Computed values

Within N12, a (0 1 0)-oriented Mo8 Ti1 surface in C2/m, monoclinic (4.4 Å film) is found to have a DOS within ~0.2 eV of EF of 1.123 states/eV per atom.